- RhAsP (001) surface in P2_1/c, 11.0 Å film: DFT (r2SCAN) specific surface energy 1.26 J/m²
- TaCrAlC in P-6m2, neutral Al interstitial, 32-atom cell: DFT-PBEsol greatest distance moved by any host atom 0.852 Å
- intermetallic TaMo6 (100) surface in I4/mmm, 6.3 Å film: HISS (remark: doubtful: the cells may differ in a second way, such as a distortion that only some of them made, so their differences needn't come from the stated change) WF 3.80 eV
- B2 cobalt monoaluminide in Pm-3m, cobalt-site platinum (Pt_Co), 1 in 16: DFT-PBEsol substitution energy E_sub -0.40 eV